DFT results

[PET-OMat-S (machine-learned potential)] CaCuNiP2 (#119): Voigt–Reuss–Hill shear modulus = 62.58 GPa, aggregate Young's modulus Y (VRH) = 157.0 GPa, stiffness matrix element C11 = 194.9 GPa, stiffness matrix element C12 = 42.31 GPa, stiffness matrix element C13 = 73.16 GPa, stiffness matrix element C33 = 195.7 GPa
[PBEsol+DMFT] ordered Hf0.5Ti0.5Ag (#99): long-time d-shell moment in the paramagnet (maximum over sites) = 0.142 μB, largest instantaneous d-shell moment m_inst = 1.667 μB, quasiparticle mass renormalization = 1.096